{"formula": "HfN/Al0.75Y0.25N/HfN stack in short circuit ((0001)-oriented wurtzite film, N-terminated (111) electrodes)", "case": "8 cation planes thick, ordered alloy with zigzag chains of the rarer cation, rock-salt HfN strained to fit the film, abrupt single-domain model", "xc": "HSE06 band edges on the r2SCAN+rVV10 line-up", "remark": "this method missed its lab check; an electrode reconstructed", "conduction-band offset from the electrode Fermi level (P away from the interface) [eV]": 2.54, "electron injection barrier at the electrode to which the polarization points [eV]": 1.74, "hole SBH at the interface on the tail side of the polarization vector [eV]": 1.54, "hole Schottky barrier height with polarization pointing toward the interface [eV]": 2.34}
{"formula": "(001)-oriented tetragonal P4mm BaTiO3 sandwiched between SrO-terminated SrRuO3(001) (bottom) and Pd(001) (top), with the electrodes shorted", "case": "17 cation planes thick, ending in TiO2, cubic perovskite SrRuO3 and fcc Pd strained to fit the film, abrupt single-domain model, polarized away from the top interface", "xc": "PBEsol on r2SCAN+rVV10 geometries", "remark": "the same calculation in HSE06 missed its lab check; sensitive to spin; a band edge is near the Fermi level in r2SCAN+rVV10, so carriers may spill into the film", "conduction-band offset from the electrode Fermi level (P away from the interface) [eV]": 0.38, "electron injection barrier at the electrode to which the polarization points [eV]": -0.01, "hole SBH at the interface on the tail side of the polarization vector [eV]": 1.44, "hole Schottky barrier height with polarization pointing toward the interface [eV]": 1.82}
{"formula": "T-phase (P4mm) PbZr0.5Ti0.5O3 (001) layer between two grounded Ag (001) contacts", "case": "16 cation planes thick, ending in (Zr,Ti)O2 below and PbO above, ordered alloy, fcc Ag strained to fit the film, single domain, polarized toward the top interface", "xc": "HSE06 band edges on the r2SCAN+rVV10 line-up", "remark": "this method missed its lab check; sensitive to the k-mesh", "conduction-band offset from the electrode Fermi level (P away from the interface) [eV]": 2.26, "electron injection barrier at the electrode to which the polarization points [eV]": 1.51, "hole SBH at the interface on the tail side of the polarization vector [eV]": 1.28, "hole Schottky barrier height with polarization pointing toward the interface [eV]": 2.03}
{"formula": "TaC/Al0.75Y0.25N/TaC stack in short circuit ((0001)-oriented wurtzite film, C-terminated (111) electrodes)", "case": "8 cation planes thick, ordered alloy with zigzag chains of the rarer cation, rock-salt TaC strained to fit the film, abrupt single-domain model", "xc": "PBEsol with a finer k-mesh on r2SCAN+rVV10 geometries", "remark": "the same calculation in HSE06 missed its lab check; the electrode is strained by up to 6.2%", "conduction-band offset from the electrode Fermi level (P away from the interface) [eV]": 0.84, "electron injection barrier at the electrode to which the polarization points [eV]": 1.66, "hole SBH at the interface on the tail side of the polarization vector [eV]": 1.88, "hole Schottky barrier height with polarization pointing toward the interface [eV]": 1.06}
{"formula": "a shorted capacitor of polar (Pca21) HfO2 (001) between Mo(110) electrodes", "case": "8 cation planes thick, bcc Mo strained to fit the film, abrupt single-domain model, polarization counted from cubic fluorite, with 1/2 O removed for each outermost cation at its top interface, polarized toward the top interface", "xc": "TASK on r2SCAN+rVV10 geometries", "remark": "the same calculation in HSE06 missed its lab check", "conduction-band offset from the electrode Fermi level (P away from the interface) [eV]": 2.21, "electron injection barrier at the electrode to which the polarization points [eV]": 1.32, "hole SBH at the interface on the tail side of the polarization vector [eV]": 3.60, "hole Schottky barrier height with polarization pointing toward the interface [eV]": 4.49}
{"formula": "T-phase (P4mm) PbTiO3 (001) layer between two grounded Cr (001) contacts", "case": "16 cation planes thick, ending in TiO2 below and PbO above, bcc Cr strained to fit the film, abrupt single-domain model, polarized away from the top interface", "xc": "r2SCAN+rVV10", "remark": "the same calculation in HSE06 missed its lab check; sensitive to the k-mesh; carriers spilled into the film in r2SCAN+rVV10, so barriers and fields reflect a pinned band edge, not the interface", "conduction-band offset from the electrode Fermi level (P away from the interface) [eV]": -0.10, "electron injection barrier at the electrode to which the polarization points [eV]": -0.17, "hole SBH at the interface on the tail side of the polarization vector [eV]": 2.12, "hole Schottky barrier height with polarization pointing toward the interface [eV]": 2.19}
{"formula": "a shorted capacitor of polar (Pca21) ZrO2 (001) between Ti-ended TiN(111) electrodes", "case": "8 cation planes thick, rock-salt TiN strained to fit the film, abrupt single-domain model, polarization counted from cubic fluorite, with 1 O added for each outermost cation at its top interface, polarized toward the top interface", "xc": "PBEsol with a finer k-mesh on r2SCAN+rVV10 geometries", "remark": "the same calculation in HSE06 missed its lab check", "conduction-band offset from the electrode Fermi level (P away from the interface) [eV]": 0.80, "electron injection barrier at the electrode to which the polarization points [eV]": 1.01, "hole SBH at the interface on the tail side of the polarization vector [eV]": 3.09, "hole Schottky barrier height with polarization pointing toward the interface [eV]": 2.88}
{"formula": "a shorted capacitor of tetragonal (P4mm) PbTiO3 (001) on SrO-ended SrRuO3(001) and under Al(001)", "case": "17 cation planes thick, ending in TiO2, cubic perovskite SrRuO3 and fcc Al strained to fit the film, abrupt single-domain model, polarized away from the top interface, reached by spontaneous reversal from the opposite polarity", "xc": "PBEsol on r2SCAN+rVV10 geometries", "remark": "the same calculation in HSE06 missed its lab check; an electrode reconstructed; carriers spilled into the film in r2SCAN+rVV10, so barriers and fields reflect a pinned band edge, not the interface", "conduction-band offset from the electrode Fermi level (P away from the interface) [eV]": -0.16, "electron injection barrier at the electrode to which the polarization points [eV]": -0.16, "hole SBH at the interface on the tail side of the polarization vector [eV]": 1.80, "hole Schottky barrier height with polarization pointing toward the interface [eV]": 1.81}
{"formula": "a shorted capacitor of wurtzite Zn0.67Mg0.33O (0001) between W-ended WN(0001) electrodes", "case": "8 cation planes thick, ordered alloy with zigzag chains of the rarer cation, NiAs-type WN strained to fit the film, single domain", "xc": "HSE06 band edges on the r2SCAN+rVV10 line-up", "remark": "this method missed its lab check; an interface reacted; carriers spilled into the film in r2SCAN+rVV10, so barriers and fields reflect a pinned band edge, not the interface", "conduction-band offset from the electrode Fermi level (P away from the interface) [eV]": -0.24, "electron injection barrier at the electrode to which the polarization points [eV]": -0.36, "hole SBH at the interface on the tail side of the polarization vector [eV]": 3.69, "hole Schottky barrier height with polarization pointing toward the interface [eV]": 3.81}
{"formula": "ferroelectric Pca2_1 Hf0.5Zr0.5O2(001) film sandwiched between Ti-terminated TiN(111) electrodes under short-circuit conditions", "case": "8 cation planes thick, ordered alloy, rock-salt TiN strained to fit the film, abrupt single-domain model, polarization counted from cubic fluorite, with V in place of all the outermost cations and 1/2 O added for each outermost cation at its top interface, polarized away from the top interface", "xc": "r2SCAN+rVV10", "remark": "the same calculation in HSE06 missed its lab check; some inner layers became distorted; sensitive to spin", "conduction-band offset from the electrode Fermi level (P away from the interface) [eV]": 2.20, "electron injection barrier at the electrode to which the polarization points [eV]": 0.56, "hole SBH at the interface on the tail side of the polarization vector [eV]": 2.42, "hole Schottky barrier height with polarization pointing toward the interface [eV]": 4.05}
{"formula": "a shorted capacitor of monoclinic (P21/c) ZrO2 (001) between Ir(110) electrodes", "case": "8 cation planes thick, clamped to the polar phase's lattice, twofold axis a along the polar phase's long axis, fcc Ir strained to fit the film, abrupt single-domain model", "xc": "TASK on r2SCAN+rVV10 geometries", "remark": "the same calculation in HSE06 missed its lab check", "(φn,top + φn,bottom)/2 [eV]": 1.79, "valence band offset to the electrode Fermi level, averaged over both interfaces [eV]": 3.17}
{"formula": "zero-bias MIM junction of FE ZrO2(001) (Pca2_1) with Mo(110) on both sides", "case": "8 cation planes thick, bcc Mo strained to fit the film, abrupt single-domain model, polarization counted from cubic fluorite, with 1 O removed for each outermost cation at its top interface, polarized away from the top interface", "xc": "HSE06 band edges on the r2SCAN+rVV10 line-up", "remark": "this method missed its lab check", "conduction-band offset from the electrode Fermi level (P away from the interface) [eV]": 1.61, "electron injection barrier at the electrode to which the polarization points [eV]": 1.81, "hole SBH at the interface on the tail side of the polarization vector [eV]": 3.94, "hole Schottky barrier height with polarization pointing toward the interface [eV]": 3.74}
{"formula": "ferroelectric Pca2_1 Hf0.5Zr0.5O2(001) film sandwiched between O-terminated RuO2(100) electrodes under short-circuit conditions", "case": "8 cation planes thick, ordered alloy, rutile RuO2 strained to fit the film, abrupt single-domain model, polarization counted from cubic fluorite, with 1/2 H added for each outermost cation at its top interface, polarized toward the top interface", "xc": "TASK on r2SCAN+rVV10 geometries", "remark": "the same calculation in HSE06 missed its lab check; an electrode reconstructed; sensitive to spin", "conduction-band offset from the electrode Fermi level (P away from the interface) [eV]": 4.17, "electron injection barrier at the electrode to which the polarization points [eV]": 2.66, "hole SBH at the interface on the tail side of the polarization vector [eV]": 1.16, "hole Schottky barrier height with polarization pointing toward the interface [eV]": 2.67}
{"formula": "T-phase (P4mm) PbZr0.5Ti0.5O3 (001) layer between two grounded Ir (001) contacts", "case": "16 cation planes thick, ending in (Zr,Ti)O2 below and PbO above, ordered alloy, fcc Ir strained to fit the film, abrupt single-domain model, polarized away from the top interface", "xc": "PBEsol with a finer k-mesh on r2SCAN+rVV10 geometries", "remark": "the same calculation in HSE06 missed its lab check; a band edge is near the Fermi level in r2SCAN+rVV10, so carriers may spill into the film", "conduction-band offset from the electrode Fermi level (P away from the interface) [eV]": 1.25, "electron injection barrier at the electrode to which the polarization points [eV]": 0.09, "hole SBH at the interface on the tail side of the polarization vector [eV]": 1.16, "hole Schottky barrier height with polarization pointing toward the interface [eV]": 2.31}
{"formula": "a shorted capacitor of wurtzite Al0.67Sc0.33N (0001) on Al(111) and under Ru(0001)", "case": "8 cation planes thick, ordered alloy with zigzag chains of the rarer cation, fcc Al and hcp Ru strained to fit the film, abrupt single-domain model, polarized away from the top interface", "xc": "PBEsol on r2SCAN+rVV10 geometries", "remark": "the same calculation in HSE06 missed its lab check", "conduction-band offset from the electrode Fermi level (P away from the interface) [eV]": 1.05, "electron injection barrier at the electrode to which the polarization points [eV]": 0.76, "hole SBH at the interface on the tail side of the polarization vector [eV]": 1.67, "hole Schottky barrier height with polarization pointing toward the interface [eV]": 1.96}
{"formula": "a shorted capacitor of polar (Pca21) ZrO2 (001) between W(110) electrodes", "case": "8 cation planes thick, bcc W strained to fit the film, abrupt single-domain model, polarization counted from cubic fluorite, with 1/2 O added and 1/2 H added for each outermost cation at its top interface, polarized away from the top interface", "xc": "LDA on r2SCAN+rVV10 geometries", "remark": "the same calculation in HSE06 missed its lab check", "conduction-band offset from the electrode Fermi level (P away from the interface) [eV]": 1.13, "electron injection barrier at the electrode to which the polarization points [eV]": 1.56, "hole SBH at the interface on the tail side of the polarization vector [eV]": 2.66, "hole Schottky barrier height with polarization pointing toward the interface [eV]": 2.24}
{"formula": "ferroelectric Pca2_1 Hf0.5Zr0.5O2(001) film sandwiched between Ta-terminated TaN(111) electrodes under short-circuit conditions", "case": "8 cation planes thick, ordered alloy, rock-salt TaN strained to fit the film, abrupt single-domain model, polarization counted from cubic fluorite, with 1/2 O added for each outermost cation at its top interface, polarized toward the top interface", "xc": "RPBE on r2SCAN+rVV10 geometries", "remark": "the same calculation in HSE06 missed its lab check; an electrode reconstructed", "conduction-band offset from the electrode Fermi level (P away from the interface) [eV]": 0.89, "electron injection barrier at the electrode to which the polarization points [eV]": 0.99, "hole SBH at the interface on the tail side of the polarization vector [eV]": 3.28, "hole Schottky barrier height with polarization pointing toward the interface [eV]": 3.18}
{"formula": "slab of Pca2_1 HfO2(111) in contact on both sides with the (111) surface of short-circuited gold electrodes", "case": "6 cation planes thick, fcc Au strained to fit the film, abrupt single-domain model, polarization counted from cubic fluorite", "xc": "r2SCAN+rVV10", "remark": "the same calculation in HSE06 missed its lab check; the electrode is strained by up to 7.7%; an electrode reconstructed", "conduction-band offset from the electrode Fermi level (P away from the interface) [eV]": 2.59, "electron injection barrier at the electrode to which the polarization points [eV]": 2.04, "hole SBH at the interface on the tail side of the polarization vector [eV]": 2.35, "hole Schottky barrier height with polarization pointing toward the interface [eV]": 2.91}
{"formula": "wurtzite Al0.75Y0.25N(0001) capacitor with B-terminated ZrB2(0001) electrodes under short-circuit boundary conditions", "case": "8 cation planes thick, ordered alloy with zigzag chains of the rarer cation, AlB2-type ZrB2 strained to fit the film, abrupt single-domain model", "xc": "TASK on r2SCAN+rVV10 geometries", "remark": "the same calculation in HSE06 missed its lab check; the electrode is strained by up to 5.6%", "conduction-band offset from the electrode Fermi level (P away from the interface) [eV]": 1.72, "electron injection barrier at the electrode to which the polarization points [eV]": 2.88, "hole SBH at the interface on the tail side of the polarization vector [eV]": 2.58, "hole Schottky barrier height with polarization pointing toward the interface [eV]": 1.42}
{"formula": "zero-bias MIM junction of FE ZrO2(001) (Pca2_1) with Au(111) on both sides", "case": "8 cation planes thick, fcc Au strained to fit the film, abrupt single-domain model, polarization counted from cubic fluorite", "xc": "TASK on r2SCAN+rVV10 geometries", "remark": "the same calculation in HSE06 missed its lab check; an electrode reconstructed", "conduction-band offset from the electrode Fermi level (P away from the interface) [eV]": 3.07, "electron injection barrier at the electrode to which the polarization points [eV]": 3.26, "hole SBH at the interface on the tail side of the polarization vector [eV]": 2.11, "hole Schottky barrier height with polarization pointing toward the interface [eV]": 1.92}
{"formula": "a shorted capacitor of tetragonal (P4mm) PbZr0.5Ti0.5O3 (001) between Co-ended CoAl(001) electrodes", "case": "16 cation planes thick, ending in (Zr,Ti)O2 below and PbO above, ordered alloy, CsCl-type CoAl strained to fit the film, abrupt single-domain model, polarized away from the top interface", "xc": "RPBE on r2SCAN+rVV10 geometries", "remark": "the same calculation in HSE06 missed its lab check; sensitive to spin; a band edge is near the Fermi level in r2SCAN+rVV10, so carriers may spill into the film", "conduction-band offset from the electrode Fermi level (P away from the interface) [eV]": 1.32, "electron injection barrier at the electrode to which the polarization points [eV]": 0.05, "hole SBH at the interface on the tail side of the polarization vector [eV]": 1.19, "hole Schottky barrier height with polarization pointing toward the interface [eV]": 2.46}
{"formula": "zero-bias MIM junction of FE Hf0.5Zr0.5O2(001) (Pca2_1) with W(110) on both sides", "case": "8 cation planes thick, ordered alloy, bcc W strained to fit the film, abrupt single-domain model, polarization counted from cubic fluorite, with Mo in place of all the outermost cations and 1 O added for each outermost cation at its top interface, polarized away from the top interface", "xc": "RPBE on r2SCAN+rVV10 geometries", "remark": "the same calculation in HSE06 missed its lab check; sensitive to spin", "conduction-band offset from the electrode Fermi level (P away from the interface) [eV]": 1.99, "electron injection barrier at the electrode to which the polarization points [eV]": 1.83, "hole SBH at the interface on the tail side of the polarization vector [eV]": 2.19, "hole Schottky barrier height with polarization pointing toward the interface [eV]": 2.35}
{"formula": "TiC/Ga0.67Sc0.33N/TiC stack in short circuit ((0001)-oriented wurtzite film, C-terminated (111) electrodes)", "case": "8 cation planes thick, ordered alloy with zigzag chains of the rarer cation, rock-salt TiC strained to fit the film, single domain", "xc": "r2SCAN+rVV10", "remark": "the same calculation in HSE06 missed its lab check; the electrode is strained by up to 6.3%; an electrode reconstructed; an interface reacted", "conduction-band offset from the electrode Fermi level (P away from the interface) [eV]": 1.45, "electron injection barrier at the electrode to which the polarization points [eV]": 1.63, "hole SBH at the interface on the tail side of the polarization vector [eV]": 2.04, "hole Schottky barrier height with polarization pointing toward the interface [eV]": 1.86}
{"formula": "a shorted capacitor of polar (Pca21) Hf0.5Zr0.5O2 (001) between O-ended IrO2(100) electrodes", "case": "8 cation planes thick, ordered alloy, rutile IrO2 strained to fit the film, abrupt single-domain model, polarization counted from cubic fluorite, with 1 O removed for each outermost cation at its top interface, polarized toward the top interface", "xc": "LDA on r2SCAN+rVV10 geometries", "remark": "the same calculation in HSE06 missed its lab check; some inner layers became tetragonal or distorted; an electrode reconstructed", "conduction-band offset from the electrode Fermi level (P away from the interface) [eV]": 3.06, "electron injection barrier at the electrode to which the polarization points [eV]": 1.31, "hole SBH at the interface on the tail side of the polarization vector [eV]": 0.93, "hole Schottky barrier height with polarization pointing toward the interface [eV]": 2.67}